DFT results

Ta₉N₄ (R3̄m) was studied in r2SCAN, where its mean atomic volume equals 13.7 Å³/atom.